Calculated properties

c-Si, $\mathrm{C_{Si}}$–$\mathrm{Zn_{Si}}$ pair, charge -2, C3v symmetry by PBEsol at r2SCAN's lattice → mean distance from C to 3 Si neighbours (for the defect's C, 64-site cell, one k-point) 1.942 Å